| compound | symmetry | case | functional | remark | result |
|---|---|---|---|---|---|
| a-InGaO (In:Ga = 2:1) | - | O atom (bonded to 4 In; 3.88 Å from the defect) at interstitial H (charge +1; as a hydroxyl; nearest metals Ga at 2.3 Å, In at 2.4 Å, Ga at 2.6 Å, In at 3.0 Å and In at 3.4 Å) | r²SCAN | not checked against measurements; a learned potential made the glass; without the cell's charged background, about 0.2 eV higher per unit of positive charge; with the core hole its sign may differ | initial-state O 1s core-level binding energy shift relative to the O average in the defect-free film -0.28 eV; initial-state oxygen 1s core-electron binding energy minus that of the same atom without the defect 0.06 eV |
| hydroxylated α-Al2O3(1-102) surface with 4.1 terminal and 4.1 bridging OH groups per nm² | - | surface O atom (bonded to 2 H and Al; donating an H bond to F, donating an H bond to O; 0.1 Å above the adsorbate-free surface's top heavy atom) beside reacted HF (split into F (on Al) and H (on O)), coverage 0.82 per nm² | r2SCAN+rVV10 | other products may be lower | length of the shortest oxygen–hydrogen bond 0.98 Å; distance from O to its farthest bonded H neighbor 1.01 Å; internuclear distance of the oxygen-aluminum bond 1.89 Å; H-to-acceptor separation in the H bond donated to oxygen 1.62 Å; H-to-acceptor separation in the H bond donated to fluorine 1.79 Å |
| perovskite SrHfO3 with 1 Bi for Sr and 1 Na for Sr in 8 formula units | - | lowest arrangement found, stress-free, space group P1, pseudocubic axes a ≤ b ≤ c | r2SCAN+rVV10 | not checked against measurements; functionals give different space groups; includes local shifts around the defects | average a-axis polar displacement of hafnium atoms 0.020 Å; mean Hf polar displacement along the b axis 0.014 Å; average polar displacement of Hf along c 0.019 Å |
| the reaction Al(N(CH3)2)3* → Al(N(CH3)2)2* + N(CH3)2* on Al-terminated RuAl(100) precovered with 16.1 O per nm² | - | 1.61 nm² cell | r2SCAN+rVV10//rev-vdW-DF2 | the same calculation in rev-vdW-DF2 missed its lab check on clean surfaces' barriers; the surface itself rearranges; counts from the reactant's rearranged layer; the top may be too high, as its layer is in a higher form than the reactant's; may include a further rebuilding of the surface; any barrier to entering the layer is left out; only an estimate, as no saddle converged | apparent activation barrier, referenced to the gas-phase reactant -1.90 eV |
| bare m-HfO2(-111) surface | - | one impact of a neutral 50 eV Kr atom, incident along the normal, on a line that passes 0.80 Å from O 1.2 Å below the top and 1.59 Å from Hf 1.2 Å below the top, slab at 0 K, depths below the host's highest atom, negative above it | r2SCAN molecular dynamics | one trajectory, not a mean | potential energy change at 1.2 fs -0.05 eV; potential energy change at 7.3 fs -0.06 eV; potential energy change at 13.3 fs 0.13 eV; potential energy change at 19.4 fs 1.58 eV; potential energy change at 25.7 fs 7.64 eV; potential energy change at 33 fs 17.62 eV |
| third intermediate in the aqueous cleavage of the Si-N bond of Si(OSiH3)(NH2)2-NHSiH3 (a cluster model of silicon oxynitride) by two HF | - | 3 further explicit waters, etchant at 1 mol/L, its parts already together, associative path; at this point: adduct | B3LYP-D4/C-PCM | - | length of the Si–N bond to the leaving group 1.771 Å; new Si–F bond length 1.703 Å; angle between the newly formed bond and the leaving-group bond 93 ° |
| titanium diboride (TiB2) | P6/mmm | vacancy-assisted Bi migration, on Ti's site, paired with a vacancy of Ti | PBEsol on r2SCAN geometries | the same calculation in r2SCAN missed its lab check; may not be converged with the cell's size; an upper bound | diffusion activation energy at constant vacancy concentration 4.92 eV |
| CH3OH + Br → CH3O + HBr reaction with all species adsorbed on W(110) | - | - | optB88-vdW//rev-vdW-DF2 | not checked against measurements | reaction energy for separately adsorbed reactants and products 0.98 eV |